DFT results

[r²SCAN] amorphous-phase InGaZnO4, Zn atom (bonded to 4 O; to 5 O without the defect; 2.57 Å from the defect) at an O vacancy (charge +2; the missing O was bonded to 2 In and 2 Zn; nearest metals Zn at 2.1 Å, In at 2.3 Å, In at 2.4 Å, Zn at 2.6 Å and Ga at 3.2 Å) (remark: not checked against measurements; a learned potential made the glass; without the cell's charged background, about 0.2 eV higher per unit of positive charge; with the core hole its sign may differ): Zn 1s binding energy shift without final-state effects, relative to the Zn average in the defect-free film = -0.19 eV, initial-state ΔBE(Zn 1s) vs. the same atom without the defect = 0.41 eV
[collision theory for hard spheres 5 Å across] ligand redistribution NbBr5(g) + AlH(CH3)2(g) → NbHBr4(g) + Al(CH3)2Br(g) (remark: not checked against measurements; no saddle was found, and the real rate may be far lower): base-10 logarithm of an upper limit to the limiting high-pressure rate constant k∞ in cm³ molecule⁻¹ s⁻¹ at 100 °C = -9.5, base-10 logarithm of an upper limit to the limiting high-pressure rate constant k∞ in cm³ molecule⁻¹ s⁻¹ at 200 °C = -9.5, base-10 logarithm of an upper limit to the limiting high-pressure rate constant k∞ in cm³ molecule⁻¹ s⁻¹ at 300 °C = -9.4, base-10 logarithm of an upper limit to the limiting high-pressure rate constant k∞ in cm³ molecule⁻¹ s⁻¹ at 400 °C = -9.4